Computed values

| Crystal | System | Theory | Remark | ΔE of ligand uptake [eV] |
|---|---|---|---|---|
| α-AlF3(01-12) plus one AlF3 unit | reaction Al* + F* + Zn(C2H5)2(g) → Al(C2H5)* + ZnF(C2H5)(g) at the added Al atom (originally bonded to 5 F), 1.92 nm² supercell | r2SCAN+rVV10 | not checked against measurements | 0.64 |